Simulation summary

Compound  Space group  Case  Theory  Percentage ratio of third-order to harmonic forces under classical thermal sampling  Percent 4-phonon contribution to τ⁻¹ of heat-carrying phonons  Wigner coherence term as a percentage of total κ_L
Sn2Se3S  Pm  evaluated at temperature T = 300 K  r2SCAN+rVV10  16  4  2